{"formula": "hydroxylated alpha-phase Al₂O₃ (0001) with 15.3 × 10¹⁴ bridging OH groups per cm²", "case": "Si atom (in C2H6Si; bonded to 2 C, and to 2 O of the surface) of the adsorbed product of the step O-H* + O-SiMe2(NMe2)* → (O)2SiMe2* + HNMe2 (earlier: SiMe2(NMe2)2 binds at O-H and loses NMe2 as HNMe2), adsorption density 0.73 nm⁻²", "xc": "r2SCAN ΔSCF on r2SCAN+rVV10 geometries", "remark": "not checked against measurements; the product may have lower forms", "core-level Si 2p3/2 binding-energy shift (relative to Si bonded to 2 N and 2 C in gaseous SiMe2(NMe2)2) [eV]": -0.75, "initial-state part of the Si 2p3/2 shift (relative to Si bonded to 2 N and 2 C in gaseous SiMe2(NMe2)2) [eV]": -0.12, "final-state (screening) part of the Si 2p3/2 shift (relative to Si bonded to 2 N and 2 C in gaseous SiMe2(NMe2)2) [eV]": -0.63}
{"formula": "clean NiAl(110) surface", "case": "Si atom (bonded to 2 H and 2 N, and to 2 Ni of the surface) of intact adsorbed SiH2(NMe2)2, adsorption density 1.08 nm⁻²", "xc": "RPBE ΔSCF on r2SCAN+rVV10 geometries", "remark": "not checked against measurements", "core-level Si 2p3/2 binding-energy shift (relative to Si bonded to 2 H and 2 N in gaseous SiH2(NMe2)2, after adding the adsorbate-free surface's work function) [eV]": -0.68}
{"formula": "amorphous HfO₂ bearing 6.7 OH groups per square nanometer", "case": "Si atom (in C3H9Si; bonded to 3 C, and to O of the surface) of the adsorbed product of the step O-H* + SiMe3(NMe2) → O-SiMe3* + HNMe2, adsorption density 0.84 nm⁻²", "xc": "HSE06 ΔSCF on r2SCAN+rVV10 geometries", "remark": "not checked against measurements; one small patch, and a learned potential made the glass; the product may have lower forms", "core-level Si 2p3/2 binding-energy shift (relative to Si bonded to N and 3 C in gaseous SiMe3(NMe2)) [eV]": -0.71}
{"formula": "pristine NiSi(010) in the Pnma setting with b as the smallest lattice parameter", "case": "Si atom (bonded to 2 H and 2 N, and to 2 Ni of the surface) of intact adsorbed SiH2(NMe2)2, adsorption density 0.89 nm⁻²", "xc": "RPBE ΔSCF on r2SCAN+rVV10 geometries", "remark": "not checked against measurements; the thin slab distorts; the surface is metastable, as it has a lower form", "core-level Si 2p3/2 binding-energy shift (relative to Si bonded to 2 H and 2 N in gaseous SiH2(NMe2)2, after adding the adsorbate-free surface's work function) [eV]": -0.61}
{"formula": "(2×2)-O_fcc/Ir(111) at θ_O = 0.25", "case": "Si atom (in SiH; bonded to H, and to O and 2 Ir of the surface) of reacted SiH2 (split into SiH (on Ir and O) and H (on Ir)), adsorption density 0.98 nm⁻²", "xc": "PBEsol ΔSCF on r2SCAN+rVV10 geometries", "remark": "not checked against measurements; other products may be lower", "core-level Si 2p3/2 binding-energy shift (relative to Si bonded to 2 H in gaseous SiH2, after adding the adsorbate-free surface's work function) [eV]": -2.85}
{"formula": "silanol-terminated SiO₂ (α-cristobalite, (101) face) with 4.9 single ≡Si–OH sites per nm²", "case": "Si atom (in Cl2HSi; bonded to H and 2 Cl, and to O of the surface) of the adsorbed product of the step O-H* + SiHCl3 → O-SiHCl2* + HCl, adsorption density 0.61 nm⁻²", "xc": "HSE06 ΔSCF on r2SCAN+rVV10 geometries", "remark": "not checked against measurements; the product may have lower forms", "core-level Si 2p3/2 binding-energy shift (relative to Si bonded to H and 3 Cl in gaseous SiHCl3) [eV]": -0.22}
{"formula": "bare Mo(110) surface", "case": "Si atom (bonded to 3 H and N, and to 2 Mo of the surface) of intact adsorbed trisilylamine, adsorption density 0.89 nm⁻²", "xc": "r2SCAN ΔSCF on r2SCAN+rVV10 geometries", "remark": "not checked against measurements; partly dissociated, with a bond stretched by over 18%; at best metastable, as a reacted form is lower", "core-level Si 2p3/2 binding-energy shift (relative to Si bonded to 3 H and N in gaseous SiH3(NSi2H6), after adding the adsorbate-free surface's work function) [eV]": -2.07, "initial-state part of the Si 2p3/2 shift (relative to Si bonded to 3 H and N in gaseous SiH3(NSi2H6), after adding the adsorbate-free surface's work function) [eV]": 1.00, "final-state (screening) part of the Si 2p3/2 shift (relative to Si bonded to 3 H and N in gaseous SiH3(NSi2H6), after adding the adsorbate-free surface's work function) [eV]": -3.07}
{"formula": "bare W(110) surface", "case": "Si atom (in C3H7Si; bonded to C, and to 4 W of the surface) of reacted Si(nPr)Cl3 (split into C3H7Si (on W) and 3 × Cl (on W)), adsorption density 0.88 nm⁻²", "xc": "r2SCAN ΔSCF on r2SCAN+rVV10 geometries", "remark": "not checked against measurements; other products may be lower", "core-level Si 2p3/2 binding-energy shift (relative to Si bonded to C and 3 Cl in gaseous Si(nPr)Cl3, after adding the adsorbate-free surface's work function) [eV]": -5.33, "initial-state part of the Si 2p3/2 shift (relative to Si bonded to C and 3 Cl in gaseous Si(nPr)Cl3, after adding the adsorbate-free surface's work function) [eV]": -2.06, "final-state (screening) part of the Si 2p3/2 shift (relative to Si bonded to C and 3 Cl in gaseous Si(nPr)Cl3, after adding the adsorbate-free surface's work function) [eV]": -3.27}
{"formula": "bare Cu(111) surface", "case": "Si atom (bonded to 3 H, and to 3 Cu of the surface) of intact adsorbed Si2H6, adsorption density 1.14 nm⁻²", "xc": "PBEsol ΔSCF on r2SCAN+rVV10 geometries", "remark": "not checked against measurements; partly dissociated, with a bond stretched by over 18%; at best metastable, as a reacted form is lower", "core-level Si 2p3/2 binding-energy shift (relative to Si bonded to 3 H and Si in gaseous Si2H6, after adding the adsorbate-free surface's work function) [eV]": -1.64}
{"formula": "(0001)-oriented β-Si₃N₄ with surface concentrations of 6.0 × 10¹⁴ NH₂/cm² and 6.0 × 10¹⁴ NH/cm²", "case": "Si atom (bonded to 2 F, and to N of the surface) of intact adsorbed SiF2, adsorption density 0.67 nm⁻²", "xc": "r2SCAN ΔSCF on r2SCAN+rVV10 geometries", "remark": "not checked against measurements; at best metastable, as a reacted form is lower", "core-level Si 2p3/2 binding-energy shift (relative to Si bonded to 2 F in gaseous SiF2) [eV]": -4.82, "initial-state part of the Si 2p3/2 shift (relative to Si bonded to 2 F in gaseous SiF2) [eV]": -2.72, "final-state (screening) part of the Si 2p3/2 shift (relative to Si bonded to 2 F in gaseous SiF2) [eV]": -2.10}
{"formula": "hydrogen-passivated Si(100)-2×1 surface with a single H on every dimer atom", "case": "Si atom (in C8H11O2Si; bonded to 2 O and C, and to Si of the surface) of the adsorbed product of the step Si-H* + SiPh(OMe)3 → Si-SiPh(OMe)2* + MeOH, adsorption density 0.85 nm⁻²", "xc": "r2SCAN ΔSCF on r2SCAN+rVV10 geometries", "remark": "not checked against measurements; the product may have lower forms", "core-level Si 2p3/2 binding-energy shift (relative to Si bonded to 3 O and C in gaseous SiPh(OMe)3) [eV]": -1.55, "initial-state part of the Si 2p3/2 shift (relative to Si bonded to 3 O and C in gaseous SiPh(OMe)3) [eV]": 0.42, "final-state (screening) part of the Si 2p3/2 shift (relative to Si bonded to 3 O and C in gaseous SiPh(OMe)3) [eV]": -1.97}
{"formula": "bare cubic TaN(100), distorted", "case": "Si atom (bonded to 2 C and 2 N, and to N of the surface) of intact adsorbed SiMe2(NMe2)2, coverage 0.65 per nm²", "xc": "RPBE ΔSCF on r2SCAN+rVV10 geometries", "remark": "not checked against measurements; the thin slab distorts; the surface is metastable, as it has a lower form; partly dissociated, with a bond stretched by over 18%; the slab is probably too thin, so it may be 0.4 eV off", "core-level Si 2p3/2 binding-energy shift (relative to Si bonded to 2 N and 2 C in gaseous SiMe2(NMe2)2, after adding the adsorbate-free surface's work function) [eV]": -0.95}
{"formula": "(100)-oriented Si₀.₅Ge₀.₅ in the 2×1 dimer reconstruction with one chemisorbed H at every dimer atom", "case": "Si atom (in C3H9Si; bonded to 3 C, and to Si of the surface) of the adsorbed product of the step Si-H* + SiMe3(NMe2) → Si-SiMe3* + HNMe2, adsorption density 0.82 nm⁻²", "xc": "r2SCAN ΔSCF on r2SCAN+rVV10 geometries", "remark": "not checked against measurements; one random arrangement of the alloy; the product may have lower forms", "core-level Si 2p3/2 binding-energy shift (relative to Si bonded to N and 3 C in gaseous SiMe3(NMe2)) [eV]": -1.39, "initial-state part of the Si 2p3/2 shift (relative to Si bonded to N and 3 C in gaseous SiMe3(NMe2)) [eV]": 0.58, "final-state (screening) part of the Si 2p3/2 shift (relative to Si bonded to N and 3 C in gaseous SiMe3(NMe2)) [eV]": -1.97}
{"formula": "bare Ru(0001)", "case": "Si atom (in H3NSi3; bonded to H and N, and to 2 Ru of the surface; one of 2 alike) of reacted trisilylamine (split into H6NSi3 (on Ru) and 3 × H (on Ru)), coverage 0.99 per nm²", "xc": "r2SCAN ΔSCF on r2SCAN+rVV10 geometries", "remark": "not checked against measurements; other products may be lower", "core-level Si 2p3/2 binding-energy shift (relative to Si bonded to 3 H and N in gaseous SiH3(NSi2H6), after adding the adsorbate-free surface's work function) [eV]": -2.15, "initial-state part of the Si 2p3/2 shift (relative to Si bonded to 3 H and N in gaseous SiH3(NSi2H6), after adding the adsorbate-free surface's work function) [eV]": 1.06, "final-state (screening) part of the Si 2p3/2 shift (relative to Si bonded to 3 H and N in gaseous SiH3(NSi2H6), after adding the adsorbate-free surface's work function) [eV]": -3.21}
{"formula": "clean amorphous InGaZnO₄ surface", "case": "Si atom (bonded to 4 F, and to 2 O of the surface) of intact adsorbed SiF4, adsorption density 0.86 nm⁻²", "xc": "PBEsol ΔSCF on r2SCAN+rVV10 geometries", "remark": "not checked against measurements; one small patch, and a learned potential made the glass", "core-level Si 2p3/2 binding-energy shift (relative to Si bonded to 4 F in gaseous SiF4) [eV]": -2.66}
{"formula": "clean GaAs(110) surface", "case": "Si atom (in C3H9Si; bonded to 3 C, and to As of the surface) of the adsorbed product of the step SiMe3(NMe2) → SiMe3* + NMe2*, adsorption density 0.74 nm⁻²", "xc": "r2SCAN ΔSCF on r2SCAN+rVV10 geometries", "remark": "not checked against measurements; the product may have lower forms", "core-level Si 2p3/2 binding-energy shift (relative to Si bonded to N and 3 C in gaseous SiMe3(NMe2)) [eV]": -0.67, "initial-state part of the Si 2p3/2 shift (relative to Si bonded to N and 3 C in gaseous SiMe3(NMe2)) [eV]": 1.31, "final-state (screening) part of the Si 2p3/2 shift (relative to Si bonded to N and 3 C in gaseous SiMe3(NMe2)) [eV]": -1.98}